First-principles data

r²SCAN ΔSCF on r²SCAN+rVV10 geometries gives a C atom (in C6H15HfN2; bonded to 3 H and N; one of 2 alike) of the adsorbed product of the step O-Hf(NEtMe)3* → O-Hf(NEtMe)(NMeCHMe)* + HNEtMe (earlier: Hf(NEtMe)4 binds at O-H and loses NEtMe as HNEtMe) on α-cristobalite SiO2(101) surface with 4.9 single silanol groups per nm² (areal coverage of 0.61 per square nanometer) (remark: not checked against measurements; the product may have lower forms) a core-level C 1s binding-energy shift (relative to C bonded to 3 H and N in gaseous Hf(NEtMe)4, a mean over 4 such atoms) of -0.28 eV, an initial-state part of the C 1s shift (relative to C bonded to 3 H and N in gaseous Hf(NEtMe)4, a mean over 4 such atoms) of 0.07 eV and a final-state (screening) part of the C 1s shift (relative to C bonded to 3 H and N in gaseous Hf(NEtMe)4, a mean over 4 such atoms) of -0.35 eV. r²SCAN ΔSCF on r²SCAN+rVV10 geometries gives a C atom (in CH3In; bonded to 3 H and In) of reacted InMe3 (split into CH3In (on Pt) and 2 × CH3 (on Pt)) on bare (111)-oriented platinum surface (areal coverage of 0.94 per square nanometer) (remark: not checked against measurements; other products may be lower; a charge-transfer final state, so the main line may lie higher) a core-level C 1s binding-energy shift (relative to C bonded to 3 H and In in gaseous InMe3, after adding the adsorbate-free surface's work function) of 0.08 eV and a final-state (screening) part of the C 1s shift (relative to C bonded to 3 H and In in gaseous InMe3, after adding the adsorbate-free surface's work function) of -2.04 eV. PBEsol ΔSCF on r²SCAN+rVV10 geometries gives a C atom (bonded to 3 H and C; one of 2 alike) of intact adsorbed iPrOH on amorphous Al2O3 with a surface fluorine density of 7.2 nm⁻² (areal coverage of 0.90 per square nanometer) (remark: not checked against measurements; one small patch, and a learned potential made the glass; the surface is metastable, as it has a lower form) a core-level C 1s binding-energy shift (relative to C bonded to 3 H and C in gaseous iPrOH, a mean over 2 such atoms) of 0.79 eV. PBEsol ΔSCF on r²SCAN+rVV10 geometries gives a C atom (in C8H24N4Ta; bonded to 3 H and N; one of 8 alike) of reacted Ta(NMe2)5 (split into C8H24N4Ta (on Ge) and C2H6N (on Ge)) on bare Ge(100) p(2×2) surface with tilted dimers (areal coverage of 0.78 per square nanometer) (remark: not checked against measurements; other products may be lower) a core-level C 1s binding-energy shift (relative to C bonded to 3 H and N in gaseous Ta(NMe2)5) of 0.32 eV.